Simulation summary

1. rutile TiO2 (P42/mnm), vacancy of O, charge 0, spin 1, about C1 symmetry, nucleus: Ti with 6 O at 2.00 to 2.03 Å, with the most spin: DD-PBE0 on HSE06 geometries (remark: hardly checked against measurements for such a metal; much of the isotropic part may be the PAW potential's error; the orbital term is left out, and may be large) isotropic HFCC of titanium-47 11.0 MHz